{"formula": "Cr6Al7Cu7Se20", "sg": "C2, #5", "xc": "HSE06+D3", "computed electronic band gap [eV]": 0.84}
{"formula": "KCsO", "sg": "F-43m, #216", "xc": "r2SCAN+rVV10", "magnetic moment per atom [μ_B/atom]": 0.00}
{"formula": "HfRaO3", "sg": "Pm-3m, #221", "xc": "the Bethe-Salpeter equation (on r2SCAN's bands)", "S_1 exciton binding energy (BSE) [eV]": 0.347, "energy of the first bright exciton relative to the lowest singlet exciton [meV]": 12, "energy spacing from the lowest singlet exciton (S_1) to the first nondark one [meV]": 12, "total oscillator strength of the lowest bright exciton [per nm³]": 2.84, "oscillator strength f of the lowest-energy bright exciton, maximized over light polarization [per nm³]": 2.8, "ΔE_ST [meV]": 17.2}
{"formula": "FeCa4O5", "sg": "C2/m, #12", "xc": "PBE+U", "cell volume per atom [Å³/atom]": 13.4}
{"formula": "VNbCrO6", "sg": "Pc, #7", "xc": "r2SCAN+U", "ΔH_f [eV/atom]": -2.65}
{"formula": "Al4Sr", "sg": "I4/mmm, #139", "xc": "derived from the RPA on formation and cohesion (on PBEsol's orbitals)", "RPA-calculated compound formation energy ΔE_f per Sr [eV]": -1.36}
{"formula": "Ga4Hg3Se9", "sg": "C2, #5", "xc": "r2SCAN+rVV10", "theoretical density [g cm⁻³]": 6.44}
{"formula": "PaKF6", "sg": "P-31c, #163", "xc": "hybrid DFT (HSE06)", "computed electronic band gap [eV]": 6.86}
{"formula": "Ca3AlN3", "sg": "C2/m", "xc": "DFT (r2SCAN)", "B_0 [GPa]": 102}
{"formula": "HfCuSi", "sg": "Pnma", "xc": "DFT (r2SCAN)", "theoretical density [g cm⁻³]": 9.98, "formation energy with respect to competing phases [meV atom⁻¹]": -37, "E_coh [eV/atom]": 5.61, "density of states at the Fermi energy [per eV per atom]": 0.39}
{"formula": "B2O3", "sg": "P2_1, #4", "xc": "r2SCAN+rVV10", "ΔH_f [eV/atom]": -2.53, "experiment": "B2O3 (phase not stated): formation enthalpy = -1273 kJ/mol (298 K)"}
{"formula": "Ti2GaKO6", "sg": "Amm2, #38", "case": "no spin", "xc": "DFT (r2SCAN)", "computed minimum direct band gap [eV]": 3.16}
{"formula": "Gd2O6S", "sg": "C2/c, #15", "xc": "DFT (r2SCAN)", "theoretical density [g cm⁻³]": 6.68, "formation energy with respect to competing phases [meV atom⁻¹]": -84, "E_coh [eV/atom]": 6.02}
{"formula": "KLi2AcBi2", "sg": "P-3m1", "xc": "DFT (r2SCAN)", "cell volume per atom [Å³/atom]": 32.0}
{"formula": "LaCoO2", "sg": "R-3m", "xc": "r2SCAN+U", "ΔH_f [eV/atom]": -2.50}
{"formula": "FeRuP2O8", "sg": "C2/m, #12", "xc": "r2SCAN+U", "largest atomic magnetic moment [μ_B]": 3.43, "μ_0M_s [T]": 0.00, "energy of the lowest non-ferromagnetic order relative to the ferromagnetic state [meV per magnetic atom]": -6}
{"formula": "Pb2InTaO6", "sg": "Fm-3m", "xc": "hybrid DFT (HSE06)", "cell volume per atom [Å³/atom]": 13.8}
{"formula": "K2CuF4", "sg": "Cmce", "case": "bands: r2scan", "xc": "constrained RPA (on r2SCAN's bands without spin)", "cRPA Hubbard U for the frontier d bands [eV]": 3.1, "frontier d-band interaction-to-bandwidth ratio U/W (cRPA)": 6.19, "energy cost of moving an electron between two ions divided by the hopping broadening of its orbitals": 6.64}
{"formula": "CuMnO5S", "sg": "C2/c, #15", "xc": "DFT (r2SCAN)", "ΔH_f [eV/atom]": -1.41}
{"formula": "Cd2HgF6", "sg": "I4/mmm, #139", "xc": "hybrid DFT (HSE06)", "magnetic moment per atom [μ_B/atom]": 0.00}
{"formula": "GeW3O8", "sg": "P3m1, #156", "xc": "DFT (r2SCAN)", "shear modulus G [GPa]": 145, "E [GPa]": 358}
{"formula": "Mn2CoO4", "sg": "P2/m, #10", "xc": "r2SCAN+rVV10", "largest atomic magnetic moment [μ_B]": 4.07, "μ_0M_s [T]": 0.16, "energy of the lowest non-ferromagnetic order relative to the ferromagnetic state [meV per magnetic atom]": -96, "experiment": "Mn2CoO4 (spinel): saturation moment per atom = 0.014 μB (4 K)"}
{"formula": "monoclinic WCdSr2O6", "xc": "DFT (r2SCAN)", "cell volume per atom [Å³/atom]": 13.7}
{"formula": "TiLi4O4", "sg": "Fmm2, #42", "xc": "DFT (r2SCAN)", "theoretical density [g cm⁻³]": 2.56, "formation energy with respect to competing phases [meV atom⁻¹]": 44, "E_coh [eV/atom]": 5.03}
{"formula": "MgAg3PS", "sg": "F-43m", "xc": "r2SCAN+rVV10", "magnetic moment per atom [μ_B/atom]": 0.00}
{"formula": "CuPb2F6", "sg": "P2_1/c, #14", "xc": "r2SCAN+rVV10", "magnetic moment per atom [μ_B/atom]": 0.11}
{"formula": "Mo2MnO4", "sg": "P2, #3", "xc": "DFT (r2SCAN)", "magnetic moment per atom [μ_B/atom]": 0.00}
{"formula": "ReNaO4", "sg": "P4/nbm, #125", "xc": "DFT (r2SCAN)", "theoretical density [g cm⁻³]": 5.42, "formation energy with respect to competing phases [meV atom⁻¹]": 45, "E_coh [eV/atom]": 5.27, "experiment": "ReNaO4 (I41/a): density = 5.24 g/cm³"}
{"formula": "MoNbSrBaO6", "sg": "P4/nmm, #129", "xc": "DFT (r2SCAN)", "ΔH_f [eV/atom]": -2.92}
{"formula": "NaBeBP2", "sg": "I-4m2", "xc": "DFT (r2SCAN)", "theoretical density [g cm⁻³]": 2.32, "formation energy with respect to competing phases [meV atom⁻¹]": 353, "E_coh [eV/atom]": 3.76}
{"formula": "Sr2CoSbO6", "sg": "P-1", "xc": "DFT (r2SCAN)", "μ_0M_s [T]": 0.00}
{"formula": "IrReSi3", "sg": "Pcca, #54", "case": "no spin", "xc": "DFT (r2SCAN)", "cell volume per atom [Å³/atom]": 14.4}